Calculated properties

rhombohedral Li<sub>2</sub>KAsI<sub>6</sub> [R-3] / DFT-PBEsol / lowest optical phonon at the zone centre (negative if imaginary) 47.75 cm⁻¹